orthorhombic Mg2ZnO3 in Cmc21, no. 36
functional: the study of doping limits (r2SCAN, against HSE06's band edges)
n-type doping limit below the conduction band minimum: -0.80 eV
VBM-referenced Fermi energy at the hole-doping limit: 0.21 eV

rhombohedral Bi2SnSe4 in R-3m, no. 166
functional: the study of doping limits (r2SCAN+rVV10, against HSE06's band edges)
n-type doping limit below the conduction band minimum: 0.10 eV
VBM-referenced Fermi energy at the hole-doping limit: 0.37 eV

triclinic Cu2MoO4 in P-1, no. 2
functional: the study of doping limits (r2SCAN, against HSE06's band edges)
n-type doping limit below the conduction band minimum: 0.79 eV

rhombohedral GeAs2Se4 in R-3m, no. 166
functional: the study of doping limits (r2SCAN+rVV10, against HSE06's band edges)
n-type doping limit below the conduction band minimum: 0.95 eV
VBM-referenced Fermi energy at the hole-doping limit: 0.36 eV

tetragonal K2BaSnTe4 in I-42m, no. 121
functional: the study of doping limits (r2SCAN+rVV10, against HSE06's band edges)
n-type doping limit below the conduction band minimum: 0.71 eV
VBM-referenced Fermi energy at the hole-doping limit: 0.47 eV

monoclinic BaGa2As2 in P21/c, no. 14
functional: the study of doping limits (r2SCAN, against HSE06's band edges)
n-type doping limit below the conduction band minimum: 0.21 eV
VBM-referenced Fermi energy at the hole-doping limit: -0.44 eV

orthorhombic SrCaPb in Pnma, no. 62
functional: the study of doping limits (r2SCAN, against HSE06's band edges)
n-type doping limit below the conduction band minimum: -0.618 eV
VBM-referenced Fermi energy at the hole-doping limit: -0.73 eV

monoclinic BeSnAsP in Cc, no. 9
functional: the study of doping limits (r2SCAN+rVV10, against HSE06's band edges)
n-type doping limit below the conduction band minimum: 0.14 eV
VBM-referenced Fermi energy at the hole-doping limit: -0.22 eV

YSiTe3 in P-31m
functional: the study of doping limits (r2SCAN+rVV10, against HSE06's band edges)
n-type doping limit below the conduction band minimum: -0.45 eV
VBM-referenced Fermi energy at the hole-doping limit: 0.24 eV

monoclinic Cu2ZnSnTeSe3 in Cm, no. 8
functional: the study of doping limits (r2SCAN, against HSE06's band edges)
n-type doping limit below the conduction band minimum: 0.19 eV
VBM-referenced Fermi energy at the hole-doping limit: -0.09 eV
max(n-type doping limit below CBM, p-type doping limit above VBM): 0.19 eV

zabuyelite (Li2CO3) in C2/c
functional: the study of doping limits (r2SCAN, against HSE06's band edges)
n-type doping limit below the conduction band minimum: 1.73 eV
VBM-referenced Fermi energy at the hole-doping limit: 1.12 eV

La4Ga2O9 cuspidine
functional: the study of doping limits (r2SCAN, against HSE06's band edges)
n-type doping limit below the conduction band minimum: 1.12 eV
VBM-referenced Fermi energy at the hole-doping limit: 1.21 eV

rhombohedral InSbTe3 in R3m, no. 160
functional: the study of doping limits (r2SCAN+rVV10, against HSE06's band edges)
n-type doping limit below the conduction band minimum: -0.14 eV
VBM-referenced Fermi energy at the hole-doping limit: -0.28 eV
lower of the two doping limits, each measured into the gap from its band edge: -0.28 eV

Cu2Al2SeS3 in C2
functional: the study of doping limits (r2SCAN, against HSE06's band edges)
n-type doping limit below the conduction band minimum: 1.32 eV
VBM-referenced Fermi energy at the hole-doping limit: -0.10 eV
max(n-type doping limit below CBM, p-type doping limit above VBM): 1.32 eV

tetragonal Ga2GeTe in I-42d, no. 122
functional: the study of doping limits (r2SCAN+rVV10, against HSE06's band edges)
n-type doping limit below the conduction band minimum: 0.40 eV
VBM-referenced Fermi energy at the hole-doping limit: -0.17 eV
lower of the two doping limits, each measured into the gap from its band edge: -0.17 eV

monoclinic Ca3Al2P4 in C2/c, no. 15
functional: the study of doping limits (r2SCAN, against HSE06's band edges)
n-type doping limit below the conduction band minimum: -0.19 eV
VBM-referenced Fermi energy at the hole-doping limit: -0.22 eV
lower of the two doping limits, each measured into the gap from its band edge: -0.22 eV